Calculations on the Al_Si-C_Si complex in diamond cubic elemental silicon [Fd3̄m] (defect charge -1, point group C3v) with PBEsol at r2SCAN's lattice yield a mean bond length d_C–Si from the defect C to its 3 nearest Si atoms (64-atom host supercell, 1×1×1 k-mesh) of 1.975 Å and a bond length r(Al–C) at the defect centre (64-site cell, one-point Brillouin-zone sampling) of 2.090 Å.